Co₄Al₃Si (space group P4/mmm)
functional: DFT (PBEsol)
magnetic moment: 0.14 μB/atom

CaCuFeGe₂ (space group I4̄m2)
functional: DFT (PBEsol)
remark: not the ground state
magnetic moment: 0.42 μB/atom

TiAgCo2 (space group P4/mmm)
functional: mBEEF
remark: doubtful: it relaxed to a cell whose proportions differ from the given one's by over 8%
magnetic moment: 0.41 μB/atom

RbKMoCl₄Br₂ (space group C2)
functional: r2SCAN meta-GGA
magnetic moment: 0.22 μB/atom

Sr₂MnMoO₆ (space group I4/m)
functional: HSE06 hybrid DFT
remark: doubtful
magnetic moment: 0.13 μB/atom

Fe₂ZnGa (space group I4/mmm)
functional: DFT (PBEsol)
magnetic moment: 0.00 μB/atom

CuS₂C₂O₆F₆ (space group P1̄)
functional: r²SCAN+D3(BJ)
magnetic moment: 0.06 μB/atom

IrCo₂ (space group P3̄m1), under biaxial strain of +1.6% in the (0001) plane
functional: DFT-LDA
magnetic moment: 0.00 μB/atom

AmO₂ (space group P4₂/mnm)
functional: DFT (PBEsol)
magnetic moment: 1.67 μB/atom

Cu2Sb-type MnAlGe, -1% [100] uniaxial strain
functional: DFT (PBEsol)
magnetic moment: 0.59 μB/atom
experiment: unstrained MnAlGe (Cu2Sb type, P4/nmm): saturation moment per atom = 0.567 μB

orthorhombic PVO₄ (space group Cmcm), two-up, two-down spin sequence
functional: HSE03
magnetic moment: 0.00 μB/atom

Nb3Mn5Co3Zn (space group P3m1), -0.75% uniaxial strain along [0001]
functional: r2SCAN meta-GGA
remark: doubtful
magnetic moment: 0.19 μB/atom